Calculated properties

[PBEsol on HSE06 geometries] alpha-alumina, Ga_Al–Mg_Al center, charge +2, spin 3/2, about C1 symmetry, nucleus: Al with 6 O at 1.83 to 2.00 Å, 2.0 Å from the atom with the most spin (remark: the isotropic part lacks core polarization): isotropic ²⁷Al HFCC = -11.5 MHz, ²⁷Al anisotropic hyperfine constant b (A∥ = a + 2b) = 0.02 MHz
[DFT-r2SCAN] tantalum carbide (TaC) (#225), vacancy-assisted Sn migration, on C's site, paired with a vacancy of C: q_Bader(Sn) at the transition state = -0.26 e, local magnetic moment on Sn in the transition state = 0 Bohr magnetons, V_rel (saddle point) = 23.5 Å3, nearest tin-carbon distance at the transition state = 2.07 Å, nearest tin-tantalum distance at the transition state = 2.51 Å
[r2SCAN+rVV10] Nb_3/1T-HfS2 (monolayer), lowest heaped or upright form (remark: the program warned about an electronic state): r_min(Nb-Nb) within the cluster = 2.50 Å, d_min to surface S = 2.37 Å, net Bader charge of the cluster = 1.80 e, net spin magnetisation of the cluster by Hirshfeld partitioning = 2.1 Bohr magnetons, cluster adhesion energy referenced to the unrelaxed gas-phase cluster in its supported shape (positive means bound) = 6.88 eV
[DFT-r2SCAN] titanium carbide (TiC) (#225), interstitial He diffusion, at rest He takes a site of C and pushes that atom out (remark: not checked against measurements; reaching this path from the most stable site may cost more): classical energy barrier to three-dimensional migration (no ZPE) = 1.10 eV, zero-point-corrected energy barrier to three-dimensional migration = 1.14 eV
[r2SCAN ΔSCF on r2SCAN+rVV10 geometries] hydroxylated (-111) face of monoclinic-phase HfO2 bearing 2.3 terminal and 2.3 bridging OH groups per square nanometer, surface O atom (bonded to 2 Hf, and to C of the adsorbate; 0.9 Å below the adsorbate-free surface's top heavy atom) beside intact adsorbed CH2, coverage 0.76 per nm² (remark: its lab check passed, but had no case like this; at best metastable, as a reacted form is lower; a bond of the surface opens): O 1s BE (vs. E_vac of the adsorbate-free surface, one-point calibration to experiment) = 536.41 eV, O 1s chemical shift referenced to the substrate's own O 1s line = 1.20 eV, initial-state term of ΔEB(O 1s) relative to the substrate line = 0.92 eV, screening component of the substrate-referenced oxygen 1s binding-energy shift = 0.28 eV
[binary-encounter-Bethe (BEB) theory on Hartree-Fock orbitals with an ωB97M-V threshold] gaseous SiMe(OEt)3, name: triethoxy(methyl)silane (remark: this method missed its lab check): maximum total electron-impact ionization cross section = 25.2 Å²
[DFT-PBEsol] bare InP(110), band of the rock of CH3 bonded to Si (the highest in wavenumber of 4 such; one mode per cell) at the reacting site after the step SiMe3(NMe2) → SiMe3* + NMe2*, 1.5 nm² cell (remark: not checked against measurements; the product may have lower forms): IR intensity per cell with the field normal to the surface = 0.1 km/mol
[r2SCAN with semicore states] amorphous Ga-Zn oxide (Ga:Zn = 1:1), Zn atom (bonded to 4 O at 1.94 to 2.02 Å) (the lower in coupling of 2 such), defect-free, quenched sample 5 (remark: such values missed their lab check; a learned potential made the glass): C_Q (e²qQ/h) of ⁶⁷Zn = 17.7 MHz
[harmonic transition-state theory on rev-vdW-DF2] the reaction Al(CH3CH(CH2)CH3)3F* → Al(CH3CH(CH2)CH3)3* + F* on Al-terminated D023-ZrAl3(110) (remark: this method missed its lab check on barriers; only an estimate, as no saddle converged; a reactant or product has no intact minimum): log10(k1/s⁻¹), forward step, T = 200 °C = 4.3, log10(k1/s⁻¹), forward step, T = 300 °C = 5.8, log10(k1/s⁻¹), forward step, T = 400 °C = 6.9
[RPBE on r2SCAN geometries] Ga on Ta's site in amorphous TaB2, mean over sites (remark: not checked against measurements; a learned potential made the glass; sites were chosen for an easy hop of the host's atom): jump barrier into an adjacent tantalum vacancy = 0.26 eV
[optB88-vdW//rev-vdW-DF2] reaction Ir(MeCp)* + O* → Ir* + cyclo[C(CH3)CH(O)CHCHCH]* on Ir(100) (remark: this method puts whole depositions too far uphill): reaction energy relative to isolated adsorbed species, without coadsorbate interactions = 0.72 eV
[ωB97X-D3(BJ)] the transition state of the gas-phase protolysis WOCl2I2 + HI → WOClI3 + HCl, singlet path: magnitude of the imaginary vibrational frequency = 410 1/cm, q_Hirshfeld (first reactant fragment) = -0.15 e
[rev-vdW-DF2] reaction AlH(CH3)2* → Al(CH3)2* + H* on Al-terminated γ-TiAl(110) precovered with 7.3 I per nm², 1.37 nm² cell (remark: this method missed its lab check on clean surfaces' barriers; the layer has a lower arrangement that the search missed; the surface itself rearranges; counts from the reactant's rearranged layer; the search may have missed a lower arrangement of the layer; may include a further rebuilding of the surface; the barrier may be too low, as DFT didn't follow the whole path; it binds differently on the clean surface): transition-state energy relative to that on the clean surface, both referenced to the gas phase = 0.87 eV
[r2SCAN molecular dynamics] initially bare Si(100), with buckled dimers (p(2×2)), after adding 13.5 F per nm², one impact of a neutral 50 eV Ar atom, incident along the normal, aimed at a point 0.1 Å from the middle of the widest gap between the top atoms, on a line that passes 1.44 Å from F 0.5 Å below the top and 0.89 Å from Si 3.5 Å below the top, slab at 0 K (remark: not checked against measurements; the slab is thin for this impact; one trajectory, not a mean): kinetic energy of the SiF2 ejected from the front = 0.62 eV, exit angle of the SiF2 ejected from the front (from the normal) = 16 degrees, rotational and vibrational kinetic energy of the SiF2 ejected from the front (as it comes clear) = 0.25 eV
[RPBE//r2SCAN+rVV10] bare (001) face of AlAs with the β-type centered (4×4) reconstruction, neutral In atom on Al's site, 1.28 nm² cell (remark: r2SCAN+rVV10 missed its lab check): segregation energy from the ninth to the third atomic layer (negative if favourable) = -0.24 eV, ΔE_seg, 9th → 5th atomic layer (< 0 if favourable) = -0.05 eV, ΔE_seg, 9th → 7th atomic layer (< 0 if favourable) = -0.04 eV
[HSE06-D3(BJ) on r2SCAN+rVV10 geometries] one HCl molecule on H-terminated porous monolayer h-BN (free-standing, ten-atom two-fused-ring pore, 8 rim atoms with one H each), the relaxed defect's two sides differ, and one is called the upper (remark: r2SCAN+rVV10 missed its lab check on the few such cases measured; partly strain, at r2SCAN+rVV10's lattice constant): barrier to pass through the sheet from its deepest physisorption well = 0.51 eV
[PBEsol on HSE06 geometries] zinc blende Si0.5Ge0.5 (#216), Ni_Si, an ordered alloy, charge -2, spin 1, about C3v symmetry, nucleus: Si with 4 Ge at 2.38 to 2.41 Å, 4.02 Å from the atom with the most spin, mean of 3 alike (remark: not a gapped ground state in this method): Voronoi spin population of the atom = 0.025 electrons
[DFT-r2SCAN] nickel disilicide (NiSi2) (#225), interstitial N diffusion, at the highest saddle for diffusion in three dimensions, N next to 2 Si and 2 Ni (remark: rough, from a coarse k-mesh): relaxation volume = 12.0 Å3
[rev-vdW-DF2] one Zn solute atom at a substitutional site 1.7 Å under the FM Ni(100) surface (remark: this method missed its lab check on pure metals): ΔE for host + Zn(s) → host with Zn replacing one Ni + Ni(s, ferromagnetic) = -0.37 eV, energy of the impurity at this site relative to the same kind of site 5.2 Å deep (negative means more stable here) = 0.08 eV
[RPBE//r2SCAN+rVV10] H-terminated diamond(111), reaction Cl(g) + H* → HCl(g) (abstraction by a radical) at a surface C atom, 0.88 nm² cell (remark: not checked against measurements): reactant adsorption energy (negative if bound) = -1.07 eV, overall reaction energy, from separated reactants to separated products = -0.27 eV
[rev-vdW-DF2] CH3CHOH* on Ru(0001) at an acac precoverage of 2.5 nm⁻², 1.59 nm² cell, acac: acetylacetonate (remark: this method missed its lab check on clean surfaces; the clean surface's cell may differ in width): adsorption energy difference from the bare surface (positive if weaker) = 0.25 eV
[r2SCAN with a full core hole] non-crystalline Ga-Zn oxide of metal composition Ga:Zn = 2:1, O atom (of those within 4 Å) whose 1s level changes most at an O vacancy (charge 0) (remark: such values missed their lab check; a learned potential made the glass; some sites include a lasting rearrangement of the glass): mean E_onset at the O K edge (3 sites bonded to 1 Ga + 3 Zn, threshold 0.25 Mb, broadening 1 eV, calibrated to expt. ZnO peak) = 532.15 eV, center of gravity of the O K-edge absorption from 528 to 548 eV (mean of 32 sites, 1 eV broadening, energy scale calibrated to the measured ZnO peak) = 538.75 eV, normalized first moment of the O K-edge XAS over 528–548 eV (1 eV broadening, energy axis aligned to the experimental ZnO peak, lowest of 32 sites) = 538.28 eV, centre of gravity of the oxygen K-edge X-ray absorption from 528 to 548 eV, with 1 eV broadening and the energy scale set by the measured ZnO peak, largest of 32 site values = 539.26 eV, site-to-site variation (1σ) in the O K-edge XAS centroid energy across 32 sites = 0.22 eV, site-averaged O K-edge NEXAFS centroid for the 11 atoms with a first coordination shell of 2 Ga and 1 Zn (528–548 eV window, 1 eV broadening, calibrated to the experimental peak position of ZnO) = 538.79 eV
[DFT-r2SCAN] V segregated at the Σ5 (310)[001] symmetric tilt grain boundary in bcc Mo, most stable interstitial site, one solute atom per 0.78 nm² (remark: this method missed its lab check): ΔE_seg (bulk Mo substitutional reference, negative = exothermic segregation) = 1.84 eV
[DFT-HSE06] ordered AlSb0.125As0.875 (#216), C_Sb, an ordered alloy (remark: not checked against measurements): most positive thermodynamically stable charge state = 0.00 e, lowest stable charge state q = -1 e